C2CaRu2 (I4/mmm) by PET-OMat-S (machine-learned potential) → V/N 14 A^3/atom
Ag3BiTe4 (C2/m), S substituting for Te (next to 4 Ag and 2 Bi), 1 in 12 by r2SCAN → density of states within about 0.4 eV of the Fermi energy 0.410 states/eV per atom
Sc4GeTe3 (Cmmm) by r2SCAN+SOC → density of states within about 0.4 eV of the Fermi energy 0.497 states/eV per atom
Al3CuGe2InMg2 (Amm2) by r2SCAN → R(589 nm) 68.72 %, n at 589 nm 3.802, extinction coefficient at 589 nm 5.055, n at 193 nm 0.473, extinction coefficient at 193 nm 2.296
CHf5N4 (C2/m), (110) facet, film thickness 6.0 Å by PBEsol → density of states within about 0.2 eV of the Fermi energy 0.356 states/eV per atom
ordered Rb0.5K0.5Cl (Fm-3m), (110) facet, film thickness 10.8 Å by HSE06 → surface energy per unit area 0.2 J/m²
Co3SiTa2 (P63/mmc), silicon-site gallium, substitution level 1/6 by PET-OMat-S (machine-learned potential) → ΔE_sub 1.3 eV
CrRbSe2 (R3m) by r2SCAN+SOC → magnetic moment 0.8 μB per atom
Y4N3 (R-3m), (11-20) surface, 6.9 Å film by r2SCAN → density of states within about 0.2 eV of the Fermi energy 0.746 states/eV per atom
IGZO (R3m), indium-site sodium, substitution level 1/7 by r2SCAN+D3(BJ)-ATM → total spin magnetic moment of the cell 2 Bohr magnetons, maximum site-projected spin moment 0.182 Bohr magnetons
RbCdSbCl6 (P312) by LDA (remark: doubtful: it relaxed to a cell whose proportions differ from the given one's by over 8%) → elastic stiffness coefficient c44 6.24 GPa, Poisson's ratio (Voigt–Reuss–Hill average) 0.429, isotropic aggregate VP 3.278 km/s, speed of sound (shear waves, polycrystal) 1.156 km/s, Debye temperature derived from elastic moduli 128.8 K
PtRhScSn (I-4m2), (100) facet, film thickness 8.4 Å by r2SCAN → surface energy per unit area 1.5 J/m²
CsCl-type potassium fluoride, (110) facet, film thickness 13.5 Å by PBEsol → surface energy per unit area 0.3 J/m²
BiCuO2 (C2/m), (010) facet, film thickness 5.4 Å by HISS → theoretical band gap 2.6 eV
AgGa2Se4 (P-42m), Cd substituting for Ag, 1 in 4 by vdW-DF3-opt2 (remark: doubtful: it includes the strain energy of another functional's geometry) → ΔE_sub -1.1 eV
H2HfTe (R3m) by LAK → harmonic mean of the directional hole effective masses 0.275 m0
ordered In0.6Al0.4N (Imm2), neutral native indium interstitial, 30-atom cell, chemical potentials of the pure elements by LDA (remark: doubtful: it includes the strain energy of another functional's geometry) → energy of formation 6.9 eV
SrSnO3 (Imma), Mo substituting for Sn, 1 in 8 by PBEsol+U → total spin magnetic moment of the cell 2 Bohr magnetons
S5SeTeZn7 (R3m), neutral sulfur monovacancy (site 5 of 5), 42-atom cell, chemical potentials of the pure elements by PBEsol → energy of formation 3.7 eV
CaNb2O6 (C2/m), (010) surface, 5.7 Å film by MACE-MPA-0 (machine-learned potential) → surface energy per unit area 0.9 J/m²
BaIr2Sn2 (I4/mmm), (100) facet, film thickness 4.4 Å by optB88-vdW (remark: doubtful: it includes the strain energy of another functional's geometry) → surface energy per unit area 1.0 J/m²
Hf3MoRu2, (110) thin film, ~11 Å thick by HSE06 → theoretical band gap 0.0 eV
ordered AlAs0.8Sb0.2 (Imm2), neutral arsenic monovacancy (site 1 of 2), 30-atom cell, chemical potentials of the pure elements by LDA (remark: doubtful: it includes the strain energy of another functional's geometry) → energy of formation 4.0 eV
Ba2LaO6Ru (P-1) by r2SCAN (remark: not the ground state) → cell parameter a 6.024 Å, b lattice parameter 6.026 Å, c-axis length 6.059 Å
AlGe2Pt7 (I4/mmm) by HSE06 → density of states within about 0.2 eV of the Fermi energy 0.333 states/eV per atom
Ba3Ag2Sn2 (C2/m), (010) surface, 9.9 Å film by AM05 → density of states within about 0.2 eV of the Fermi energy 0.561 states/eV per atom
lead zirconate (Imma), lead-site gold, substitution level 1/8 by r2SCAN (remark: doubtful: the moment doesn't fit the electron count, so bands are partly filled on this k-mesh) → total spin magnetic moment of the cell 0.850 Bohr magnetons, maximum site-projected spin moment 0.221 Bohr magnetons
SrZn2Sn2 (P21/m), (100) surface, 14.0 Å film by r2SCAN+rVV10 → surface energy per unit area 0.8 J/m²
Ba15Bi4LaSe8 (Pm) by HISS → density of states within about 0.4 eV of the Fermi energy 0.580 states/eV per atom
V5W4 (I4/mmm), vanadium-site titanium (8-fold site), substitution level 1/15 by HSE06 → density of states within about 0.4 eV of the Fermi energy 0.848 states/eV per atom
Al2Ir3Mo (P4/mmm), (110) facet, film thickness 8.1 Å by r2SCAN → work function Φ 4.9 eV
ordered AlAs0.5Sb0.5 (C2/m), antimony-site germanium, substitution level 1/18 by HSE06 → ΔE_sub 0.5 eV